Relaxed structures from a DFT study of interstitial H in amorphous In-Sn oxide (In:Sn = 5:1)

They can include metastable forms and reference structures, such as a clean host or a free molecule. Learned potentials proposed many of the starting structures, and made any amorphous part.

A periodic cell (HIn50O95Sn10, charge -1), relaxed in r2SCAN:
156
Lattice="12.6684 0 0 0 12.6684 0 0 0 12.6684" pbc="T T T"
Sn 10.198 10.976 0.048
In 7.813 3.94 0.187
O 6.617 5.693 0.218
In 7.681 7.545 0.275
O 3.645 9.559 0.508
In 3.059 11.655 0.482
O 6.669 0.037 0.642
O 9.438 9.125 0.701
O 12.304 7.535 0.821
In 1.467 5.955 0.962
O 12.087 4.596 1.082
In 4.638 5.122 1.057
O 6.193 8.872 1.103
O 1.101 1.677 1.301
In 7.102 10.725 1.26
In 5.296 1.399 1.415
O 9.159 6.486 1.385
O 10.55 1.175 1.611
O 5.92 3.437 1.575
O 11.552 10.585 1.593
In 12.435 0.056 1.684
In 0.7 9.478 1.651
O 9.003 11.476 1.71
O 2.713 4.52 1.839
In 10.538 3.283 2.014
O 2.017 7.821 2.031
O 1.558 11.447 1.951
In 11.215 6.313 2.126
O 8.445 2.883 2.161
In 4.154 8.314 2.184
O 3.998 12.637 2.174
In 1.182 3.35 2.545
O 4.912 6.456 2.633
In 8.701 0.652 2.678
In 10.114 9.503 2.778
O 6.625 1.311 3.248
O 0.435 5.653 3.188
O 8.152 8.798 3.233
O 6.703 11.201 3.302
Sn 6.891 3.375 3.443
O 10.147 4.955 3.383
H 4.267 9.602 3.447
In 8.615 6.736 3.487
In 2.431 0.068 3.594
O 12.007 2.968 3.603
O 0.297 9.18 3.716
O 0.24 0.151 3.789
O 10.582 7.634 3.774
O 7.232 5.316 3.981
O 1.974 2.233 4.135
In 1.219 7.383 4.077
O 10.689 10.847 4.184
O 5.092 3.739 4.266
Sn 6.976 9.679 4.553
In 5.731 12.579 4.558
O 9.143 0.333 4.75
In 11.759 4.814 4.739
In 4.867 5.907 4.68
O 3.172 7.407 4.653
In 0.08 10.914 4.786
O 3.91 0.627 5.1
O 8.049 3.034 5.136
O 5.982 8.036 5.054
O 2.171 11.113 5.082
In 12.645 1.697 5.242
In 3.597 2.761 5.293
In 3.972 9.06 5.57
O 5.43 10.659 5.63
O 12.648 6.645 5.72
O 8.564 7.078 5.841
O 3.279 4.872 5.95
Sn 9.917 11.325 5.913
In 8.201 4.935 5.995
O 8.101 10.384 6.045
O 0.279 3.76 6.196
In 10.651 7.487 6.178
Sn 8.691 1.528 6.331
O 11.869 12.207 6.259
O 6.752 0.439 6.371
O 10.34 5.089 6.365
O 10.663 2.244 6.481
O 6.195 5.418 6.562
O 10.898 9.604 6.631
O 1.532 1.083 6.778
In 1.486 5.52 6.919
In 2.78 11.865 6.935
O 4.52 7.42 7.061
In 6.677 7.515 7.089
O 4.131 2.629 7.336
O 3.131 9.761 7.34
O 9.377 12.562 7.421
In 6.476 11.183 7.511
Sn 11.386 3.751 7.704
O 7.666 2.492 7.82
In 4.563 4.814 7.816
In 5.756 1.469 7.98
In 12.532 0.339 8.089
O 1.731 7.278 8.063
O 4.491 12.271 8.059
In 2.044 2.558 8.285
O 6.336 9.291 8.318
O 12.593 5.259 8.437
O 10.802 7.458 8.425
O 12.603 2.36 8.614
O 2.558 4.537 8.629
Sn 3.484 8.167 8.553
In 11.005 9.639 8.754
O 7.617 6.865 8.853
O 1.595 11.986 8.913
O 9.938 4.186 9.01
O 9.081 10.24 9.113
O 7.282 12.321 9.197
Sn 0.046 7.094 9.284
O 11.383 11.804 9.347
O 5.735 3.836 9.365
O 4.315 6.381 9.475
O 0.178 9.126 9.479
Sn 9.297 12.247 9.455
In 8.214 3.066 9.747
In 9.45 6.127 9.663
O 9.637 1.521 9.916
In 7.677 8.907 9.931
O 5.301 1.044 10.014
In 3.394 12.551 10.013
O 2.882 2.093 10.141
O 3.582 9.131 10.278
In 6.146 5.822 10.548
In 2.782 5.36 10.651
O 8.053 4.874 10.794
O 1.329 6.883 10.795
In 0.289 11.125 10.82
O 11.345 6.215 10.851
Sn 4.931 2.73 10.968
O 8.989 7.66 11.125
O 6.287 7.827 11.179
In 6.636 12.492 11.238
O 11.055 9.875 11.252
O 12.296 2.333 11.424
O 6.955 2.434 11.544
O 4.552 11.596 11.53
In 11.91 4.326 11.649
O 4.529 4.558 11.625
O 7.099 10.399 11.569
O 9.107 12.267 11.557
O 1.879 12.536 11.604
In 5.179 9.514 11.721
In 2.363 8.379 11.81
In 10.498 1.407 11.886
O 1.428 4.326 11.885
In 1.683 2.072 11.986
In 10.825 7.974 12.069
O 1.098 9.883 12.282
O 11.733 12.334 12.301
O 3.963 1.886 12.539
O 9.89 3.404 12.514
O 3.258 6.625 12.593

A periodic cell (HIn50O95Sn10, charge -1), relaxed in HSE06:
156
Lattice="12.6684 0 0 0 12.6684 0 0 0 12.6684" pbc="T T T"
Sn 10.183 11.01 0.084
In 7.817 3.923 0.184
O 6.652 5.67 0.273
In 7.67 7.537 0.276
In 3.013 11.614 0.443
O 3.659 9.534 0.491
O 6.577 12.647 0.57
O 9.408 9.186 0.716
O 12.288 7.6 0.819
O 12.124 4.655 1.072
In 4.657 5.105 1.066
In 1.488 5.983 1.073
O 6.214 8.879 1.096
O 1.095 1.676 1.254
In 7.096 10.735 1.264
In 5.286 1.374 1.386
O 9.193 6.562 1.385
O 5.907 3.401 1.59
O 11.532 10.614 1.621
In 12.438 0.079 1.698
O 10.579 1.211 1.666
In 0.676 9.498 1.657
O 8.969 11.543 1.716
O 2.726 4.51 1.856
In 10.561 3.318 2.004
O 1.536 11.455 1.953
In 11.233 6.36 2.119
O 2.02 7.872 2.056
O 3.942 12.645 2.091
O 8.463 2.899 2.182
In 4.163 8.332 2.183
In 1.229 3.3 2.508
O 4.866 6.455 2.639
In 8.764 0.692 2.729
In 10.102 9.513 2.794
O 6.655 1.289 3.221
O 0.445 5.754 3.169
O 10.191 4.975 3.348
O 8.159 8.795 3.266
O 6.649 11.155 3.3
Sn 6.897 3.357 3.438
In 8.636 6.74 3.474
H 4.286 9.585 3.461
In 2.464 0.058 3.587
O 12.07 3.023 3.576
O 0.305 9.225 3.729
O 0.255 0.198 3.799
O 10.582 7.648 3.773
O 7.284 5.296 3.953
O 2.014 2.24 4.121
In 1.219 7.447 4.112
O 10.679 10.848 4.202
O 5.117 3.763 4.269
Sn 6.969 9.667 4.562
In 5.786 12.573 4.568
In 11.789 4.853 4.71
In 4.845 5.906 4.684
O 3.157 7.41 4.708
O 9.141 0.331 4.784
In 0.079 10.966 4.764
O 3.974 0.664 5.007
O 5.991 8.026 5.074
O 2.16 11.172 5.096
In 0.057 1.763 5.222
O 8.018 3.015 5.163
In 3.636 2.76 5.274
In 4.017 9.025 5.619
O 5.434 10.644 5.641
O 12.648 6.651 5.721
O 8.565 7.06 5.854
Sn 9.919 11.31 5.934
O 3.28 4.867 5.955
In 8.198 4.934 5.955
O 8.095 10.407 6.023
O 0.269 3.782 6.176
In 10.639 7.462 6.197
O 10.345 5.079 6.317
O 11.862 12.133 6.295
O 6.76 0.421 6.383
Sn 8.698 1.521 6.359
O 10.654 2.242 6.48
O 6.192 5.416 6.554
O 10.835 9.565 6.648
O 1.524 1.105 6.754
In 1.48 5.508 6.924
In 2.751 11.82 6.968
O 4.542 7.43 7.1
In 6.692 7.492 7.105
O 4.141 2.623 7.314
O 3.116 9.725 7.348
O 9.385 12.549 7.442
In 6.486 11.172 7.505
Sn 11.369 3.754 7.677
O 7.65 2.438 7.849
In 4.555 4.794 7.81
In 5.738 1.448 7.965
O 4.48 12.266 8.041
In 12.523 0.337 8.072
O 1.7 7.266 8.055
In 2.032 2.552 8.271
O 6.404 9.284 8.295
O 12.573 5.249 8.422
O 10.796 7.437 8.433
O 12.589 2.357 8.572
O 2.549 4.52 8.618
Sn 3.443 8.124 8.561
In 11.012 9.63 8.738
O 9.898 4.198 8.948
O 7.617 6.855 8.873
O 1.61 12.01 8.859
O 9.118 10.228 9.174
O 7.289 12.279 9.198
Sn 0.025 7.069 9.29
O 5.718 3.848 9.363
O 11.4 11.805 9.363
O 4.295 6.349 9.468
O 0.135 9.089 9.515
Sn 9.299 12.234 9.479
In 8.217 3.062 9.74
In 9.449 6.117 9.679
O 9.62 1.511 9.935
In 7.679 8.898 9.938
O 5.306 1.054 10
In 3.372 12.569 9.992
O 2.873 2.068 10.107
O 3.572 9.051 10.286
In 6.151 5.811 10.522
In 2.789 5.345 10.668
O 8.051 4.865 10.789
O 1.337 6.862 10.765
O 11.343 6.215 10.862
In 0.235 11.131 10.875
Sn 4.956 2.739 10.964
O 8.989 7.659 11.14
O 6.287 7.792 11.188
In 6.567 12.423 11.19
O 11.077 9.905 11.325
O 12.281 2.362 11.411
O 6.954 2.466 11.537
O 7.058 10.365 11.523
O 4.491 11.554 11.466
O 4.559 4.571 11.631
O 9.111 12.261 11.564
O 1.844 12.533 11.575
In 11.975 4.356 11.663
In 5.164 9.48 11.703
In 2.333 8.354 11.817
In 10.5 1.431 11.878
In 1.676 2.064 11.943
O 1.463 4.276 11.86
In 10.796 8.002 12.088
O 1.145 9.914 12.296
O 11.709 12.369 12.338
O 3.973 1.903 12.504
O 9.894 3.404 12.546
O 3.204 6.606 12.618

A periodic cell (HIn50O95Sn10, charge -1), relaxed in r2SCAN:
156
Lattice="12.6684 0 0 0 12.6684 0 0 0 12.6684" pbc="T T T"
O 3.512 6.783 0.096
Sn 10.142 11.094 0.087
In 7.82 3.912 0.188
O 6.614 5.631 0.192
In 7.585 7.518 0.341
In 3.07 11.751 0.515
In 1.518 5.782 0.609
O 6.547 12.595 0.604
O 9.129 9.353 0.701
O 3.559 9.618 0.656
O 12.14 4.867 0.843
In 4.681 5.018 1.022
O 11.62 8.125 1.246
O 6.094 8.835 1.172
O 1.109 1.777 1.307
In 7.2 10.651 1.25
In 5.346 1.385 1.414
O 9.125 6.572 1.456
O 10.607 1.258 1.584
O 5.994 3.4 1.6
In 0.604 9.592 1.582
O 11.491 10.787 1.623
In 12.45 0.152 1.654
O 2.721 4.457 1.67
O 1.641 7.668 1.686
O 8.966 11.669 1.701
O 1.538 11.519 1.938
In 10.604 3.334 1.969
In 3.958 7.995 1.954
In 11.262 6.317 2.132
O 3.996 0.024 2.226
O 8.515 2.886 2.206
In 1.238 3.408 2.61
In 8.807 0.73 2.744
O 4.882 6.306 2.667
In 10.265 9.349 2.723
O 0.47 5.555 3.228
O 6.698 1.272 3.258
O 10.22 4.939 3.348
O 8.27 8.769 3.282
O 6.587 11.087 3.252
Sn 6.983 3.332 3.495
In 2.417 0.098 3.621
O 12.032 2.985 3.608
In 8.676 6.694 3.594
O 0.277 9.226 3.631
O 0.232 0.194 3.796
In 1.195 7.411 3.915
O 7.264 5.278 4.021
O 10.657 7.534 3.952
O 3.167 8.107 3.989
O 1.987 2.26 4.168
O 10.655 10.735 4.197
O 5.176 3.648 4.289
Sn 7.004 9.631 4.52
In 5.711 12.543 4.506
In 5.12 5.818 4.657
In 0.057 10.941 4.739
O 9.216 0.331 4.79
In 11.829 4.829 4.774
O 5.979 8.001 4.989
O 3.913 0.622 5.109
O 2.158 11.113 5.075
O 8.117 3.048 5.214
In 12.638 1.719 5.263
In 3.628 2.768 5.281
In 3.891 9.127 5.588
O 5.394 10.612 5.579
O 0.191 6.731 5.711
O 3.332 4.982 5.836
O 8.568 7.032 5.892
Sn 9.909 11.265 5.921
O 8.061 10.35 6.06
In 8.268 4.9 6.247
In 10.692 7.481 6.201
O 11.846 12.196 6.246
O 6.733 0.375 6.332
O 0.349 3.764 6.26
Sn 8.709 1.494 6.372
O 10.538 5.153 6.422
O 6.158 5.469 6.547
O 10.679 2.27 6.614
O 10.874 9.588 6.696
O 1.498 1.053 6.771
In 1.552 5.608 6.939
O 4.39 7.487 6.916
In 2.712 11.875 6.95
In 6.64 7.534 7.058
O 4.152 2.613 7.307
O 3.038 9.789 7.37
O 9.368 12.511 7.426
In 6.435 11.138 7.473
Sn 11.488 3.797 7.796
In 4.609 4.765 7.759
O 7.643 2.304 7.896
In 5.736 1.376 7.977
H 8.452 4.719 8.018
In 12.454 0.35 8.088
O 4.431 12.256 8.066
In 2.062 2.516 8.249
O 1.829 7.241 8.314
O 6.134 9.263 8.32
O 10.813 7.431 8.441
O 2.614 4.501 8.507
O 0.042 5.306 8.528
Sn 3.585 8.238 8.566
O 12.659 2.348 8.67
In 10.942 9.611 8.814
O 7.57 6.989 8.871
O 1.524 12.01 8.951
O 9.005 10.208 9.129
O 7.217 12.25 9.172
O 11.322 11.79 9.339
O 5.739 3.843 9.351
O 4.379 6.397 9.373
Sn 0.059 7.127 9.421
O 10.37 4.19 9.466
O 0.133 9.134 9.546
Sn 9.234 12.231 9.455
In 9.419 6.161 9.618
In 8.25 3.115 9.697
O 9.623 1.522 9.875
O 5.281 1.026 10.029
In 7.561 8.916 9.957
In 3.346 12.559 10.032
O 2.896 2.102 10.117
O 3.583 9.113 10.339
In 2.79 5.36 10.429
In 6.147 5.83 10.538
O 8.065 4.892 10.742
In 0.24 11.182 10.818
Sn 4.934 2.741 10.95
O 11.36 6.418 10.922
O 1.353 6.832 11.027
O 8.871 7.625 11.156
O 6.205 7.81 11.236
In 6.573 12.445 11.222
O 10.963 9.94 11.301
In 11.761 4.35 11.397
O 12.269 2.375 11.478
O 6.956 2.469 11.524
O 7.017 10.371 11.546
O 4.466 11.561 11.536
O 9.026 12.316 11.54
O 4.46 4.592 11.557
O 1.851 12.598 11.639
O 1.45 4.297 11.652
In 10.469 1.446 11.846
In 5.125 9.502 11.839
In 2.363 8.419 11.884
In 1.667 2.122 11.968
In 10.609 8.073 12.127
O 1.044 9.908 12.238
O 11.702 12.398 12.252
O 3.994 1.918 12.549
O 9.89 3.456 12.536

A periodic cell (HIn50O95Sn10, charge -1), relaxed in HSE06:
156
Lattice="12.6684 0 0 0 12.6684 0 0 0 12.6684" pbc="T T T"
O 3.49 6.772 0.118
Sn 10.135 11.126 0.123
In 7.813 3.892 0.185
O 6.635 5.612 0.223
In 7.583 7.506 0.339
In 3.032 11.707 0.482
In 1.523 5.782 0.625
O 3.579 9.59 0.647
O 6.484 12.551 0.552
O 9.13 9.399 0.721
O 12.139 4.901 0.834
In 4.693 5.013 1.032
O 6.127 8.84 1.146
O 11.604 8.147 1.249
O 1.086 1.809 1.285
In 7.196 10.66 1.251
In 5.337 1.362 1.389
O 9.133 6.617 1.47
O 10.626 1.279 1.641
O 5.984 3.373 1.608
In 0.576 9.609 1.576
O 11.477 10.814 1.649
In 12.456 0.178 1.671
O 2.726 4.471 1.683
O 1.623 7.691 1.67
O 8.93 11.729 1.688
O 1.519 11.524 1.935
In 10.607 3.346 1.977
In 3.906 7.981 1.965
O 3.944 0.031 2.144
In 11.267 6.337 2.127
O 8.521 2.894 2.218
In 1.259 3.409 2.6
O 4.852 6.311 2.679
In 10.262 9.351 2.74
In 8.845 0.75 2.786
O 6.716 1.256 3.24
O 0.466 5.605 3.212
O 10.242 4.948 3.329
O 8.283 8.762 3.315
O 6.568 11.059 3.254
Sn 6.988 3.313 3.49
In 2.449 0.09 3.613
O 12.071 3.025 3.603
In 8.687 6.69 3.592
O 0.281 9.257 3.629
O 0.258 0.233 3.805
In 1.179 7.446 3.926
O 7.283 5.263 4.004
O 10.657 7.532 3.961
O 3.144 8.153 3.997
O 2.018 2.284 4.159
O 10.655 10.741 4.206
O 5.195 3.656 4.285
Sn 7.012 9.626 4.527
In 5.766 12.536 4.52
In 5.156 5.797 4.65
In 0.058 10.981 4.713
O 9.212 0.338 4.822
In 11.842 4.861 4.759
O 3.974 0.663 5.008
O 5.982 8.006 5.005
O 2.14 11.176 5.095
In 0.073 1.779 5.244
O 8.09 3.029 5.229
In 3.662 2.767 5.269
In 3.952 9.086 5.608
O 5.41 10.605 5.586
O 0.202 6.724 5.704
O 3.342 4.983 5.848
O 8.562 7.009 5.892
Sn 9.919 11.267 5.931
O 8.071 10.377 6.034
O 0.333 3.773 6.247
In 8.265 4.886 6.238
In 10.673 7.463 6.209
O 11.847 12.141 6.272
O 6.734 0.366 6.351
Sn 8.715 1.497 6.404
O 10.547 5.156 6.402
O 6.155 5.465 6.545
O 10.642 2.286 6.649
O 10.828 9.559 6.697
O 1.506 1.064 6.763
In 1.541 5.59 6.933
O 4.422 7.49 6.959
In 2.671 11.823 6.995
In 6.657 7.516 7.073
O 4.151 2.612 7.293
O 3.042 9.748 7.357
O 9.371 12.499 7.444
In 6.463 11.138 7.465
Sn 11.47 3.8 7.791
In 4.593 4.763 7.751
O 7.622 2.271 7.922
In 5.71 1.365 7.968
H 8.463 4.665 7.992
In 12.447 0.349 8.073
O 4.405 12.262 8.056
In 2.056 2.511 8.246
O 1.787 7.239 8.277
O 6.236 9.267 8.287
O 10.811 7.418 8.446
O 2.599 4.49 8.505
O 0.029 5.3 8.514
O 12.652 2.343 8.63
Sn 3.529 8.195 8.569
In 10.959 9.608 8.786
O 7.586 6.97 8.879
O 1.529 12.018 8.923
O 9.053 10.198 9.19
O 7.228 12.22 9.18
O 5.706 3.855 9.35
O 4.35 6.372 9.371
Sn 0.045 7.107 9.419
O 11.341 11.794 9.351
O 10.366 4.204 9.461
Sn 9.239 12.219 9.476
In 9.421 6.161 9.638
O 0.1 9.105 9.574
In 8.251 3.109 9.693
O 9.607 1.514 9.889
O 5.276 1.03 10.021
In 7.573 8.904 9.953
In 3.326 12.576 10.025
O 2.883 2.099 10.108
O 3.588 9.046 10.338
In 2.793 5.33 10.437
In 6.141 5.815 10.523
O 8.056 4.885 10.728
Sn 4.948 2.745 10.947
O 11.362 6.429 10.935
In 0.2 11.191 10.861
O 1.371 6.827 10.991
O 8.879 7.63 11.174
O 6.215 7.778 11.228
In 6.516 12.385 11.185
In 11.757 4.37 11.415
O 11 9.975 11.373
O 12.262 2.406 11.456
O 6.95 2.495 11.514
O 6.99 10.343 11.506
O 4.417 11.52 11.491
O 9.044 12.311 11.544
O 4.475 4.595 11.565
O 1.829 12.608 11.624
O 1.458 4.302 11.671
In 10.478 1.46 11.831
In 5.127 9.462 11.835
In 2.352 8.405 11.886
In 1.656 2.127 11.954
In 10.601 8.107 12.134
O 1.095 9.941 12.248
O 11.692 12.434 12.289
O 4.005 1.934 12.525
O 9.885 3.444 12.553
